First-principles data

1. amorphous Si<sub>3</sub>N<sub>4</sub> film surface with NH<sub>2</sub> and NH site densities of 4.3 and 4.3 nm⁻², respectively, reaction Mo(CO)6 → MoC6O6(NH2)* (in which the surface's Si-N bond parts, with what it took from the surface in brackets) at a full inhibitor layer of butanal (bound by butanal → C4H8O*; 0.9 per nm²), supercell area of 1.16 nm²: ωB97M-V//r²SCAN+rVV10 (remark: not checked against measurements; its edge-sharing tetrahedra may be unusually reactive; one patch of a glass that a learned potential made; the slab has a lower form) reaction energy to the adsorbed products, relative to the separated reactants -0.32 eV
2. elementary step Mo(CO)₆* + * → Mo(CO)₅* + CO* on tetragonal MoSi₂(112) with Si termination: r²SCAN+rVV10//rev-vdW-DF2 (remark: this method puts whole depositions too far uphill) reaction energy for separately adsorbed reactants and products -0.49 eV
3. C–C scission C2(a) → 2 C(a) on the Mo(111) slab: rev-vdW-DF2 (remark: not checked against measurements) reaction energy for separately adsorbed reactants and products 0.78 eV
4. the reaction Ru(tmm)(CO)* → Ru(CO)* + tmm* on Ru/Si-terminated CsCl-type RuSi(110), tmm: trimethylenemethane: optB88-vdW//rev-vdW-DF2 (remark: this method puts whole depositions too far uphill) reaction energy for separately adsorbed reactants and products 0.78 eV
5. 4H-SiC(0001), with one H on each top Si atom, reaction Si-H* + SiMe3(NMe2) → Si-NMe2* + SiHMe3 (SiMe3(NMe2) = (dimethylamino)trimethylsilane), 0.98 nm² cell: ωB97M-V//r²SCAN+rVV10 (remark: not checked against measurements; on the hexagonally stacked one of this polytype's two terraces) reaction energy to the adsorbed products, relative to the separated reactants -0.12 eV, reaction energy between isolated reactants and isolated products 0.27 eV, energy of desorption of the volatile product 0.39 eV
6. hydrogenated amorphous silicon carbonitride (SiCN:H) with 39% H (modelled as Si36N22C28H54), reaction Si-N + NH3 → Si-NH2 + H-N of one molecule with one Si-N bond, at one 1.72 Å bond picked as typical, with the attacked Si bonded to 3 N and 1 C, and the leaving N to 1 H and 2 Si at angles of 118° and 128° to the bond: r²SCAN on r²SCAN+rVV10 geometries (remark: the same calculation in r2SCAN+rVV10 missed its lab check on reaction energies; the glass is a bond-switching model; other bonds change too) product-state energy with the free molecule plus empty glass as the zero of energy (negative = more stable) 0.98 eV
7. reaction cyclo[C(CH2CH3)CH2CH2CHCH]* → EtCpH* + H* on Al/Ni-terminated NiAl(110), EtCpH: 1-ethylcyclopentadiene: RPBE//rev-vdW-DF2 (remark: not checked against measurements) reaction energy for separately adsorbed reactants and products 0.17 eV
8. amorphous SiO<sub>2</sub> with 4.1 OH/nm², reaction [C5H15N2Si]* + Ru(tmm)(CO)3 → [C5H15N2Si]Ru(tmm)(CO)2* + CO (Ru(tmm)(CO)3 = tricarbonyl(trimethylenemethane)ruthenium) at a full inhibitor layer of tris(dimethylamino)(methyl)silane (bound by SiMe(NMe2)3 + H* → SiC5H15N2* + C2H7N; 1.4 per nm²), less one molecule per cell,, supercell area of 1.45 nm²: r²SCAN+rVV10 (remark: not checked against measurements; one patch of a glass that a learned potential made; the slab has a lower form) reaction energy to the adsorbed products, relative to the separated reactants 0.76 eV, reaction energy between isolated reactants and isolated products 1.01 eV